| compound | case | functional | remark | O 1s binding energy shift without final-state effects, relative to the O average in the defect-free film [eV] | initial-state chemical shift of the O 1s XPS binding energy from the same atom's defect-free value [eV] |
|---|---|---|---|---|---|
| non-crystalline InGaZnO4 formed by cooling at 3 kelvin per picosecond | O atom (bonded to 2 In and 2 Zn; 3.13 Å from the defect) at an O vacancy holding one H (charge +1; as H on metal; the missing O was bonded to 2 In, 1 Ga and 1 Zn; nearest metals Ga at 1.6 Å, Zn at 2.0 Å, In at 2.2 Å, In at 2.6 Å and Zn at 3.3 Å) | r²SCAN | not checked against measurements; a learned potential made the glass; without the cell's charged background, about 0.2 eV higher per unit of positive charge; with the core hole its sign may differ | 0.41 | 0.07 |
| amorphous In-Ga-Zn-O (In:Ga:Zn = 10:1:1) | O atom (bonded to 3 In and 1 Zn; 2.56 Å from the defect) at an O vacancy holding one H (charge -1; as H on metal; the missing O was bonded to 3 In; nearest metals In at 2.1 Å, In at 2.1 Å, In at 3.1 Å, In at 3.6 Å and Ga at 3.7 Å) | r²SCAN | not checked against measurements; a learned potential made the glass; it may ionize in a larger cell; metals trap two of the electrons, and in HSE06 such forms are almost never as stable as charge +1; includes a lasting rearrangement of the glass; without the cell's charged background, about 0.2 eV higher per unit of positive charge; with the core hole its sign may differ | 0.11 | 0.05 |
| amorphous In-Ga-Zn oxide (In:Ga:Zn = 2:1:1) | O atom (bonded to 1 Ga and 2 Zn; 3.26 Å from the defect) at interstitial H (charge +1; as a hydroxyl; nearest metals Zn at 2.5 Å, In at 2.7 Å, In at 2.8 Å, In at 3.2 Å and In at 3.2 Å) | r²SCAN | not checked against measurements; a learned potential made the glass; without the cell's charged background, about 0.2 eV higher per unit of positive charge; with the core hole its sign may differ | 0.24 | 0.06 |
| amorphous In-Ga oxide (In:Ga = 2:1) | O atom (bonded to 3 In; 2.89 Å from the defect) at interstitial H (charge -1; as H on metal; nearest metals In at 1.9 Å, In at 1.9 Å, In at 2.8 Å, In at 3.0 Å and In at 3.3 Å) | r²SCAN | not checked against measurements; a learned potential made the glass; usually not the lowest form at this charge; includes a lasting rearrangement of the glass; without the cell's charged background, about 0.2 eV higher per unit of positive charge; with the core hole its sign may differ | -0.41 | -0.02 |
| amorphous In-Zn oxide (In:Zn = 1:3) | O atom (bonded to 1 In and 3 Zn; 3.97 Å from the defect) at interstitial H (charge +1; as a hydroxyl; nearest metals Zn at 2.4 Å, Zn at 2.4 Å, Zn at 2.5 Å, Zn at 2.9 Å and Zn at 2.9 Å) | r²SCAN | not checked against measurements; a learned potential made the glass; without the cell's charged background, about 0.2 eV higher per unit of positive charge; with the core hole its sign may differ | 0.49 | 0.01 |
| amorphous In-Ga-Zn oxide (In:Ga:Zn = 4:1:1) | O atom (bonded to 4 In; 3.33 Å from the defect) at an O vacancy (charge +2; the missing O was bonded to 4 In; nearest metals In at 2.2 Å, In at 2.2 Å, In at 2.7 Å, In at 3.4 Å and In at 3.7 Å) | r²SCAN | not checked against measurements; a learned potential made the glass; includes a lasting rearrangement of the glass; without the cell's charged background, about 0.2 eV higher per unit of positive charge; with the core hole its sign may differ | -0.49 | -0.28 |
| amorphous oxide of In and Ga in the atomic ratio 1:1 | O atom (bonded to 3 In and 1 Ga; 2.65 Å from the defect) at an O vacancy holding one H (charge -1; as H on metal; the missing O was bonded to 3 In and 1 Ga; nearest metals Ga at 1.7 Å, In at 1.8 Å, In at 2.5 Å, Ga at 3.6 Å and Ga at 3.7 Å) | r²SCAN | not checked against measurements; a learned potential made the glass; metals trap two of the electrons, and in HSE06 such forms are almost never as stable as charge +1; without the cell's charged background, about 0.2 eV higher per unit of positive charge; with the core hole its sign may differ | -0.01 | -0.06 |
| amorphous In-Ga-Zn-O (In:Ga:Zn = 2:1:2) | O atom (bonded to 2 In and 2 Zn; 2.27 Å from the defect) at an O vacancy holding two H (charge +2; as one H on metal and a hydroxyl; the missing O was bonded to 3 In and 1 Ga; nearest metals Ga at 1.8 Å, In at 2.3 Å, In at 2.5 Å, In at 2.5 Å and Ga at 3.6 Å) | r²SCAN | not checked against measurements; a learned potential made the glass; without the cell's charged background, about 0.2 eV higher per unit of positive charge; with the core hole its sign may differ | 0.35 | 0.55 |
| amorphous In-Ga-Zn-O (In:Ga:Zn = 1:3:6) | O atom (bonded to 1 In and 2 Zn; 2.85 Å from the defect) at interstitial H (charge -1; as H on metal; nearest metals Zn at 1.7 Å, In at 1.8 Å, In at 2.7 Å, Zn at 3.3 Å and In at 3.4 Å) | r²SCAN | not checked against measurements; a learned potential made the glass; usually not the lowest form at this charge; without the cell's charged background, about 0.2 eV higher per unit of positive charge; with the core hole its sign may differ | -0.55 | 0.06 |
| amorphous In-Zn oxide (In:Zn = 1:1) | O atom (bonded to 3 In and 1 Zn; 2.91 Å from the defect) at an O vacancy holding one H (charge +1; as H on metal; the missing O was bonded to 4 In; nearest metals In at 2.1 Å, In at 2.1 Å, In at 2.4 Å, In at 2.5 Å and In at 3.6 Å) | r²SCAN | not checked against measurements; a learned potential made the glass; without the cell's charged background, about 0.2 eV higher per unit of positive charge; with the core hole its sign may differ | 0.41 | 0.06 |
| amorphous In-Ga-Zn-O (In:Ga:Zn = 2:2:1) | O atom (bonded to 3 In; to 3 In and 1 Zn without the defect; 3.91 Å from the defect) at interstitial H (charge +1; as a hydroxyl; nearest metals Zn at 2.5 Å, Zn at 2.7 Å, Ga at 2.8 Å, In at 2.8 Å and In at 2.9 Å) | r²SCAN | not checked against measurements; a learned potential made the glass; without the cell's charged background, about 0.2 eV higher per unit of positive charge; with the core hole its sign may differ | 0.01 | 0.07 |
| amorphous oxide of In and Ga in the atomic ratio 1:2 | O atom (bonded to 2 In and 1 Ga; 2.86 Å from the defect) at interstitial H (charge -1; as H on metal; nearest metals In at 1.8 Å, Ga at 1.9 Å, Ga at 3.2 Å, In at 3.3 Å and Ga at 3.7 Å) | r²SCAN | not checked against measurements; a learned potential made the glass; usually not the lowest form at this charge; without the cell's charged background, about 0.2 eV higher per unit of positive charge; with the core hole its sign may differ | -0.49 | -0.11 |
| amorphous In-Ga-Zn-O (In:Ga:Zn = 1:1:2) | O atom (bonded to 1 Ga and 2 Zn; 3.16 Å from the defect) at interstitial H (charge -1; as a hydroxyl; nearest metals Zn at 2.5 Å, Zn at 2.6 Å, Ga at 2.9 Å, In at 3.4 Å and Ga at 3.5 Å) | r²SCAN | not checked against measurements; a learned potential made the glass; metals trap two of the electrons, and in HSE06 such forms are almost never as stable as charge +1; without the cell's charged background, about 0.2 eV higher per unit of positive charge; with the core hole its sign may differ | -0.42 | 0.08 |
| amorphous oxide of Ga and Zn in the atomic ratio 5:1 | O atom (bonded to 3 Ga; 2.89 Å from the defect) at an O vacancy holding one H (charge -1; as H on metal; the missing O was bonded to 3 Ga; nearest metals Ga at 1.5 Å, Ga at 1.7 Å, Ga at 1.9 Å, Ga at 3.3 Å and Ga at 3.5 Å) | r²SCAN | not checked against measurements; a learned potential made the glass; metals trap two of the electrons, and in HSE06 such forms are almost never as stable as charge +1; without the cell's charged background, about 0.2 eV higher per unit of positive charge; with the core hole its sign may differ | 0.03 | -0.18 |
| amorphous Ga-Zn oxide (Ga:Zn = 1:1) | O atom (bonded to 2 Ga and 1 Zn; 3.28 Å from the defect) at an O vacancy (charge +2; the missing O was bonded to 2 Ga and 1 Zn; nearest metals Zn at 2.7 Å, Ga at 2.7 Å, Ga at 3.1 Å, Zn at 3.7 Å and Ga at 3.8 Å) | r²SCAN | not checked against measurements; a learned potential made the glass; without the cell's charged background, about 0.2 eV higher per unit of positive charge; with the core hole its sign may differ | 0.50 | 0.12 |
| amorphous In-Ga-Zn-O (In:Ga:Zn = 3:1:2) | O atom (bonded to 2 In and 2 Zn; 3.85 Å from the defect) at interstitial H (charge -1; as H on metal; nearest metals In at 1.8 Å, In at 2.0 Å, In at 2.8 Å, In at 3.0 Å and In at 3.4 Å) | r²SCAN | not checked against measurements; a learned potential made the glass; usually not the lowest form at this charge; includes a lasting rearrangement of the glass; without the cell's charged background, about 0.2 eV higher per unit of positive charge; with the core hole its sign may differ | 0.04 | 0.16 |
| amorphous In-Ga-Zn oxide (In:Ga:Zn = 5:1:3) | O atom (bonded to 3 In and 1 Zn; 2.93 Å from the defect) at interstitial H (charge +1; as a hydroxyl; nearest metals Zn at 2.4 Å, In at 2.7 Å, Ga at 2.8 Å, In at 2.8 Å and Zn at 3.0 Å) | r²SCAN | not checked against measurements; a learned potential made the glass; without the cell's charged background, about 0.2 eV higher per unit of positive charge; with the core hole its sign may differ | 0.55 | 0.03 |
| amorphous In-Zn oxide (In:Zn = 1:2) | O atom (bonded to 2 In and 2 Zn; 2.80 Å from the defect) at an O vacancy (charge +2; the missing O was bonded to 4 In; nearest metals In at 2.4 Å, In at 2.4 Å, In at 2.5 Å, In at 2.7 Å and Zn at 3.0 Å) | r²SCAN | not checked against measurements; a learned potential made the glass; the structure isn't a minimum in HSE06; without the cell's charged background, about 0.2 eV higher per unit of positive charge; with the core hole its sign may differ | 0.48 | 0.06 |
| amorphous In-Ga-Zn-O (In:Ga:Zn = 3:1:1) | O atom (bonded to 3 In; to 3 In and 1 Zn without the defect; 1.83 Å from the defect) at an O vacancy (charge +2; the missing O was bonded to 3 In; nearest metals In at 2.1 Å, In at 2.2 Å, In at 2.3 Å, In at 3.2 Å and In at 3.3 Å) | r²SCAN | not checked against measurements; a learned potential made the glass; without the cell's charged background, about 0.2 eV higher per unit of positive charge; with the core hole its sign may differ | 0.24 | 0.44 |
| amorphous In-Ga-Zn-O (In:Ga:Zn = 1:2:1) | O atom (bonded to 1 In and 2 Ga; 2.48 Å from the defect) at an O vacancy holding one H (charge -1; as H on metal; the missing O was bonded to 1 In, 1 Ga and 1 Zn; nearest metals Ga at 1.7 Å, In at 2.1 Å, Zn at 2.5 Å, Ga at 2.9 Å and Ga at 3.1 Å) | r²SCAN | not checked against measurements; a learned potential made the glass; it may ionize in a larger cell; metals trap two of the electrons, and in HSE06 such forms are almost never as stable as charge +1; without the cell's charged background, about 0.2 eV higher per unit of positive charge; with the core hole its sign may differ | -0.23 | -0.14 |
| non-crystalline In2O3 | O atom (bonded to 4 In; 2.84 Å from the defect) at an O vacancy holding one H (charge +1; as H on metal; the missing O was bonded to 4 In; nearest metals In at 2.0 Å, In at 2.5 Å, In at 2.6 Å, In at 3.0 Å and In at 3.7 Å) | r²SCAN | not checked against measurements; a learned potential made the glass; without the cell's charged background, about 0.2 eV higher per unit of positive charge; with the core hole its sign may differ | 0.44 | -0.09 |
| amorphous In-Ga-Zn-O (In:Ga:Zn = 5:1:6) | O atom (bonded to 2 In and 2 Zn; 3.61 Å from the defect) at interstitial H (charge +1; as a hydroxyl; nearest metals Zn at 2.2 Å, Zn at 2.5 Å, In at 2.6 Å, In at 2.7 Å and Ga at 2.9 Å) | r²SCAN | not checked against measurements; a learned potential made the glass; without the cell's charged background, about 0.2 eV higher per unit of positive charge; with the core hole its sign may differ | 0.09 | 0.10 |
| amorphous In-Ga-Zn-O (In:Ga:Zn = 4:2:3) | O atom (bonded to 2 In and 1 Ga; 2.85 Å from the defect) at an O vacancy holding one H (charge +1; as H on metal; the missing O was bonded to 1 In, 1 Ga and 1 Zn; nearest metals Ga at 2.0 Å, Zn at 2.0 Å, In at 2.2 Å, In at 3.2 Å and In at 3.3 Å) | r²SCAN | not checked against measurements; a learned potential made the glass; includes a lasting rearrangement of the glass; without the cell's charged background, about 0.2 eV higher per unit of positive charge; with the core hole its sign may differ | 0.02 | -0.05 |